First-principles data

r2SCAN run on monoclinic TaGaBaO5 in No. 15 finished: average vibrational frequency of the barium atoms = 112 cm^-1, average vibrational frequency of the gallium atoms = 250 cm^-1, average vibrational frequency of the tantalum atoms = 179 cm^-1, average vibrational frequency of the oxygen atoms = 436 cm^-1
r2SCAN run on K4CaNp3O12 in Im-3m finished: average vibrational frequency of the potassium atoms = 119 cm^-1, average vibrational frequency of the calcium atoms = 225 cm^-1, average vibrational frequency of the neptunium atoms = 174 cm^-1, average vibrational frequency of the oxygen atoms = 341 cm^-1
r2SCAN run on tetragonal PtSm2BaO5 in No. 127 finished: average vibrational frequency of the barium atoms = 92 cm^-1, average vibrational frequency of the samarium atoms = 143 cm^-1, average vibrational frequency of the platinum atoms = 158 cm^-1, average vibrational frequency of the oxygen atoms = 383 cm^-1
r2SCAN+rVV10 run on Cd2Sn2Sb3As in C2 finished: average vibrational frequency of the cadmium atoms = 96 cm^-1, average vibrational frequency of the tin atoms = 126 cm^-1, average vibrational frequency of the antimony atoms = 119 cm^-1, average vibrational frequency of the arsenic atoms = 162 cm^-1
r2SCAN run on orthorhombic RuNd3O7 in No. 38 finished: average vibrational frequency of the neodymium atoms = 136 cm^-1, average vibrational frequency of the ruthenium atoms = 259 cm^-1, average vibrational frequency of the oxygen atoms = 401 cm^-1
r2SCAN run on TiIrZnAl in F-43m finished: average vibrational frequency of the titanium atoms = 267 cm^-1, average vibrational frequency of the iridium atoms = 109 cm^-1, average vibrational frequency of the zinc atoms = 140 cm^-1, average vibrational frequency of the aluminum atoms = 292 cm^-1
r2SCAN run on hexagonal RuTiP in No. 189 finished: average vibrational frequency of the titanium atoms = 202 cm^-1, average vibrational frequency of the ruthenium atoms = 172 cm^-1, average vibrational frequency of the phosphorus atoms = 329 cm^-1
r2SCAN+U run on orthorhombic FeNdO3 in No. 62 finished: average vibrational frequency of the neodymium atoms = 135 cm^-1, average vibrational frequency of the iron atoms = 258 cm^-1, average vibrational frequency of the oxygen atoms = 401 cm^-1